Formula & Space group & System & Method & Remark & Result \\
\hline
a-Ga-Zn-O (cation ratio Ga:Zn = 5:1) & - & O atom (bonded to 2 Ga and 1 Zn; 3.81 Å from the defect) at interstitial H (charge -1; as a hydroxyl; nearest metals Ga at 2.6 Å, Zn at 2.7 Å, Ga at 3.1 Å, Ga at 3.2 Å and Ga at 3.3 Å) & r2SCAN & not checked against measurements; a learned potential made the glass; metals trap two of the electrons, and in HSE06 such forms are almost never as stable as charge +1; includes a lasting rearrangement of the glass; without the cell's charged background, about 0.2 eV higher per unit of positive charge; with the core hole its sign may differ & initial-state O 1s binding-energy shift (relative to its element's mean in the defect-free film) -0.21 eV; initial-state O 1s binding-energy shift (relative to the same atom without the defect) -0.10 eV \\
amorphous phase of InGaZnO4 (3 K/ps quench) & - & O atom (bonded to 2 In, 1 Ga and 1 Zn; 3.50 Å from the defect) at an O vacancy (charge +2; the missing O was bonded to 2 Ga and 1 Zn; nearest metals Ga at 1.9 Å, Ga at 2.0 Å, Zn at 2.7 Å, Zn at 2.8 Å and Zn at 3.2 Å) & r2SCAN & such values missed their lab check; a learned potential made the glass; the sign means little, as η is near 1 & quadrupole coupling C_Q of ¹⁷O -2.28 MHz; field-gradient asymmetry η 1 \\
amorphous In-Ga oxide (In:Ga = 3:1) & - & O atom (bonded to 2 In and 1 Ga; 2.78 Å from the defect) at interstitial H (charge +1; as a hydroxyl; nearest metals In at 2.5 Å, In at 2.7 Å, In at 2.7 Å, In at 2.9 Å and In at 3.0 Å) & HSE06 on r2SCAN geometries & such values missed their lab check; a learned potential made the glass; includes a lasting rearrangement of the glass & quadrupole coupling C_Q of ¹⁷O 5.34 MHz \\
Si-terminated TiSi2(111) surface (C54 structure) dosed in turn with TiBr4, SiHCl3 and H2 during thermal ALD of TiSi2 & - & doses: 10 Pa for 2 s then 100 Pa for 10 s then 100 Pa for 10 s, with 5 s purges & a mean-field microkinetic model on optB88-vdW//rev-vdW-DF2 (worse than guessing on published processes) & this model missed its lab check; saturation is unsure, as dense layers rebuild the surface; no growth of TiSi2; that may be false, as this functional puts deposition too far uphill & net Si growth per cycle (100 °C) 0.00 atoms/nm²; net Ti growth per cycle (100 °C) 0.00 atoms/nm² \\
wurtzite-type CoO(0001) surface with a bridging OH coverage of 5.7 nm⁻² (model of the native oxide of Co) & - & reaction EtOH → OEt* + H* (by O-H scission; EtOH = ethanol), lateral cell area: 1.40 nm² & r2SCAN+rVV10 & not checked against measurements & reaction energy (from the separated reactants to the adsorbed products) -1.32 eV \\
Sb substituting for Si at the coincidence interface of tetragonal MoSi2(110) with Ti-terminated TiN(111) & - & one solute atom per 0.71 nm², matched at 4:9 surface cells, rotated by 0.1°, TiN strained by 0.9% and 0.6% & r2SCAN & this method missed its lab check; an idealized interface, with no sites tried inside the TiN; the conductor would break within itself first & Rice-Wang change in the work of separation per solute atom (negative if embrittling) (solute on the TiN fracture surface) -2.65 eV; change in the work of separation per area (solute on the TiN fracture surface) -0.60 J/m² \\
reaction NiCp(NO)* + H* → Ni(NO)* + CpH* on Ni-terminated δ-Ni2Si(100) (axes b < a < c) & - & - & rev-vdW-DF2 & this method missed its lab check; the saddle is only one stage's, and another may be higher; DFT didn't follow the whole path & activation barrier from the separately adsorbed reactants 0.57 eV \\
free-standing SnO2 in the rutile structure (P42/mnm, (100) slab, thickness = 6 cation layers) & - & 2×1 cell, with 1 × (O replaced by 2 F) on each face per 30 Å² cell & r2SCAN+rVV10 & not checked against measurements & mean bond length in cation layer 1 (counted from the surface, mean of both faces) 2.031 Å; mean bond length in cation layer 2 (counted from the surface, mean of both faces) 2.060 Å; mean bond length in cation layer 3 (counted from the surface, mean of both faces) 2.061 Å \\
S vacancy near the a-SiO2/monolayer-MoS2 interface & - & 1.5 Å into the monolayer MoS2 from interface 1, total charge 0, reaction: the S vacancy + H2 → 2 H on its cations & HSE06+D3(BJ) + transition-state theory with a kT/h prefactor & one path at one site in one model; a higher saddle may be missing; a lower spin state wasn't relaxed; not checked against measurements & log10 of the zero-point-corrected forward rate per second (at 125 °C) 3.8; log10 of the zero-point-corrected forward rate per second (at 400 °C) 7.7; log10 of the zero-point-corrected reverse rate per second (at 125 °C) -0.2; log10 of the zero-point-corrected reverse rate per second (at 400 °C) 5.4 \\
vacuum-separated Hf0.5Zr0.5O2 (001) slab containing 4 cation planes and constructed from the non-centrosymmetric orthorhombic structure (space group Pca2_1) & - & polarization along the c axis, alternating Hf/Zr layers, per 26 Å² surface cell: 2 adsorbed H2O per side, 1 H⁺ moved from the positive to the negative side & r2SCAN+rVV10 & not checked against measurements & mean bond length of O bound to 2 cations (at the polarization's positive face) 2.02 Å; mean Bader charge of O bound to 2 cations (at the polarization's positive face) -1.30 e; mean bond length of OH bound to 2 cations (at the polarization's positive face) 2.17 Å; mean Bader charge of OH bound to 2 cations (at the polarization's positive face) -0.68 e \\
the gas-phase reaction WF6 + cyclo[CH2SiH2CH2SiH2] → W(CH2SiH2CH2SiH2F)F5 & - & second reactant: a molecular model of a carbosilane ring of two Si; surface modeled: a low-k organosilicate & ωB97X-D3(BJ) & - & activation entropy at 298 K and 1 bar (from separated reactants, singlet path) -173.1 J/(mol K); zero-point contribution to the activation enthalpy (from separated reactants, singlet path) 8.8 kJ/mol \\
bond scission in a free AlCl(OH)2 molecule to form AlCl(OH) and OH & - & - & ωB97M-V//ωB97X-D3(BJ) & not checked against measurements & bond dissociation energy at 0 K 5.51 eV \\
dimer-reconstructed Si(100)-(2×1) surface with each dimer atom capped by one Cl & - & etch step (*Si)2GeCl2 → the surface without it + GeCl2(g) (GeCl2 leaving; once the site has reacted with 1 Cl2; Ge in place of the reacting Si atom), lateral cell area of 1.18 nm² & rev-vdW-DF2//r2SCAN+rVV10 & not checked against measurements; includes the strain of a crowded layer & reaction energy (to the adsorbed products, before desorption) 0.07 eV \\
gas-phase reaction Hdmpd → CH3C(CH3)CHCCH2 + CH3 & - & Hdmpd: 2,4-dimethyl-1,3-pentadiene, dmpd: 2,4-dimethylpentadienyl & CCSD(T)//PBE0-D3(BJ) & - & reaction enthalpy at 298 K 366.7 kJ/mol \\
orthorhombic antipolar ZrO2 (space group No. 61, Pbca) containing titanium on 6.25% of its cation sites & - & -1% biaxial strain relative to the polar phase's (111) plane, lowest-energy orientation for this phase, one Zr30Ti2O64 SQS cell & r2SCAN+rVV10 & not checked against measurements & theoretical band gap (counting any defect levels) 3.44 eV \\
adsorbate-free W(110) & - & Br atom (bonded to Hf, and to 2 W of the surface; one of 2 alike) of intact adsorbed HfBr4, coverage 0.88 × 10¹⁴ cm⁻² & r2SCAN+rVV10 & at best metastable, as a reacted form is lower & bond length Br-Hf 2.70 Å; shortest bond length Br-W (to the surface) 2.78 Å; longest bond length Br-W (to the surface) 2.86 Å; height above the adsorbate-free surface's top heavy atom 2.5 Å \\
SiO2/Si(001) (model 2) & - & Si dangling bond (backed by three Si, a model of the Pb1 centre) near the interface, 1.1 Å into the Si from interface 2, total charge 0, reaction: Si• + H2 → Si-H + H & RPBE + transition-state theory with a kT/h prefactor & one path at one site in one model; the released atom ends up bonded, not free; the same calculation in HSE06 missed its lab check & log10 of the zero-point-corrected forward rate per second (at 125 °C) 2.9; log10 of the zero-point-corrected forward rate per second (at 400 °C) 7.2; log10 of the zero-point-corrected reverse rate per second (at 125 °C) 7.8; log10 of the zero-point-corrected reverse rate per second (at 400 °C) 10.1 \\
an isolated pair of neutral Ni and Y atoms & - & lowest electronic state found & scalar-relativistic r2SCAN & - & energy of the next electron configuration found above the lowest (0.4 Å apart) 0.59 eV; energy of the next electron configuration found above the lowest (0.45 Å apart) 0.69 eV; energy of the next electron configuration found above the lowest (0.5 Å apart) 0.96 eV; energy of the next electron configuration found above the lowest (0.6 Å apart) 0.11 eV; energy of the next electron configuration found above the lowest (0.7 Å apart) 0.37 eV; energy of the next electron configuration found above the lowest (0.8 Å apart) 0.40 eV \\
tetragonal (P42/nmc) HfO2:Mg with Mg at a cation-site fraction of 3.12% and compensating V_O at an O-site fraction of 1.56% & - & stress-free, Hf31MgO63 SQS supercell, one configuration & r2SCAN+rVV10 & - & mean Bader charge of Mg 1.77 e; mean Bader charge of Hf 2.74 e; mean Bader charge of O -1.37 e \\
scandium trialuminide & Pm-3m & free-standing 1.89 nm thick (111) film, 8 monolayers, 300 K, transport along [1-21] & r2SCAN & not checked against measurements & ballistic conductance per width (Fermi level shifted by -0.2 eV) 10.8 G₀/nm; ballistic conductance per width (Fermi level shifted by -0.1 eV) 10.8 G₀/nm; ballistic conductance per width (Fermi level shifted by +0.1 eV) 8.41 G₀/nm; ballistic conductance per width (Fermi level shifted by +0.2 eV) 8.92 G₀/nm \\
a-In-Zn-O (cation ratio In:Zn = 1:3) & - & Zn atom (bonded to 4 O; 3.79 Å from the defect) at an O vacancy holding one H (charge -1; as H on metal; the missing O was bonded to 1 In and 3 Zn; nearest metals Zn at 2.0 Å, Zn at 2.1 Å, Zn at 2.4 Å, In at 2.5 Å and Zn at 3.1 Å) & LAK on r2SCAN geometries & such values missed their lab check; a learned potential made the glass; it may ionize in a larger cell; metals trap two of the electrons, and in HSE06 such forms are almost never as stable as charge +1; includes a lasting rearrangement of the glass & quadrupole coupling C_Q of ⁶⁷Zn 14.2 MHz \\
INT2 structure on the aqueous-phase pathway for Si–O scission of SiF3-OSiH3 (a molecular model of SiO2) by the OH⁻ anion & - & 3 further explicit waters, etchant at 1 mol/L, associative path; at this point: adduct & ωB97M-V/SMD//B3LYP-D4 & - & Si-O Wiberg bond order (bond to the leaving group) 0.58; intrinsic atomic orbital charge on the central Si 1.94 e; intrinsic atomic orbital charge on the leaving O -1.04 e \\
Si28B6P4O75 glass (a borophosphosilicate with Si, B and P in the atomic proportions 14:3:2) & - & one CH4 molecule, at the transition state in the bottleneck of one simulation cell, centered 2.88 Å from the nearest atom of the unperturbed glass, shortest contact H···O 2.45 Å & r2SCAN+rVV10 & the glass is a bond-switching model; bonds of the glass change; the gas only turns or shifts at the saddle; counted from a lower form of the glass & harmonic wavenumber of the guest with the glass held still (highest mode) 3210 cm-1; harmonic wavenumber of the guest with the glass held still (2nd highest mode) 3150 cm-1; harmonic wavenumber of the guest with the glass held still (3rd highest mode) 3140 cm-1; harmonic wavenumber of the guest with the glass held still (4th highest mode) 3040 cm-1; harmonic wavenumber of the guest with the glass held still (5th highest mode) 1540 cm-1; harmonic wavenumber of the guest with the glass held still (6th highest mode) 1530 cm-1 \\
bare (10-10)-oriented β-Si3N4 surface & - & surface Si atom (bonded to 3 N, and to C of the adsorbate; 0.5 Å above the adsorbate-free surface's top heavy atom) beside reacted AlMe2Cl (split into CH3Al (on N), CH3 (on Si) and Cl (on Si)), coverage 0.76 × 10¹⁴ cm⁻² & r2SCAN ΔSCF on r2SCAN+rVV10 geometries & its lab check passed, but had no case like this; other products may be lower & core-level Si 2p3/2 binding energy (from the vacuum level of the adsorbate-free surface, calibrated to one measured line) 107.52 eV; core-level Si 2p3/2 binding-energy shift (relative to the substrate's own line) 0.13 eV; initial-state part of the Si 2p3/2 shift (relative to the substrate's own line) -0.05 eV; final-state (screening) part of the Si 2p3/2 shift (relative to the substrate's own line) 0.18 eV \\